DFT results

SbMnO3 (I4mm) was studied in rev-vdW-DF2, where its formation energy equals -1.46 eV/atom.

Within PBE, PtZnAl2 (P-3m1) (remark: doubtful: it includes the strain energy of another functional's geometry) is found to have a formation energy of -0.44 eV/atom.

A sheet of Nb2S3Se was studied in PBE, where its formation energy equals -1.05 eV/atom.

Pb2TiZrO6 (P4/mmm) was studied in r²SCAN, where its formation energy equals -2.63 eV/atom.

Within BLYP, SrScCuS3 (Cmcm) is found to have a formation energy of -1.73 eV/atom.

Within SevenNet-0 (machine-learned potential), Ga3AlSe6 (Cm) (remark: doubtful: it relaxed to a cell whose proportions differ from the given one's by over 8%) is found to have a formation energy of -0.59 eV/atom.

Within LAK, CuZr (Cmcm) (remark: doubtful: it includes the strain energy of another functional's geometry) is found to have a formation energy of -0.08 eV/atom.

Within PET-OMat-S (machine-learned potential), Ti2CN (C2/m) (ordered variant in C2/m) is found to have a formation energy of -1.37 eV/atom.

ZnP4 (P4_12_12) was studied in LDA (remark: doubtful: it includes the strain energy of another functional's geometry), where its formation energy equals -0.11 eV/atom.

Within r²SCAN, YScGaN3 (P3m1) is found to have a formation energy of -1.36 eV/atom.

BiGaSe2Te (R3m) was studied in LDA, where its formation energy equals -0.29 eV/atom.

Within PBE, MgHfAs2 (R-3m) is found to have a formation energy of -0.77 eV/atom.

Within PBEsol, Pt8Ge3Si (Pmm2) is found to have a formation energy of -0.31 eV/atom.

Within r²SCAN+rVV10, Hf2NbCr2N5 (R3m) (remark: doubtful: it includes the strain energy of another functional's geometry) is found to have a formation energy of -1.34 eV/atom.

CuS (Fm-3m) was studied in MACE-MPA-0 (machine-learned potential) (remark: doubtful: it includes the strain energy of another functional's geometry), where its formation energy equals -0.04 eV/atom. As measured, CuS (hexagonal, P63/mmc) has a formation enthalpy of -53 kJ/mol.

Within r²SCAN, Mn2PI (R-3m) (remark: not the ground state; doubtful: it includes the strain energy of another functional's geometry) is found to have a formation energy of -0.21 eV/atom.

La2Cu9Ni3As7 (P-6) was studied in PBE, where its formation energy equals -0.30 eV/atom.

Within LDA, In3CuS3Te2 (P-62m) is found to have a formation energy of -0.17 eV/atom.

Ga4GeTe7 (P-3m1) was studied in LDA, where its formation energy equals -0.17 eV/atom.

Lu2GaAlO6 (Cm) was studied in r²SCAN (remark: doubtful: it includes the strain energy of another functional's geometry), where its formation energy equals -3.22 eV/atom.

Within PET-OMat-S (machine-learned potential), Si3Ge13 (P3m1) is found to have a formation energy of 0.02 eV/atom.

Within r²SCAN, Sr2Hg4TlIn (R-3m) (remark: doubtful: it includes the strain energy of another functional's geometry) is found to have a formation energy of -0.43 eV/atom.

NiAuIn2 (C2/m) was studied in PBEsol, where its formation energy equals -0.18 eV/atom.

GaBAsSb (Pmm2) was studied in WC (remark: doubtful: it includes the strain energy of another functional's geometry), where its formation energy equals 0.19 eV/atom.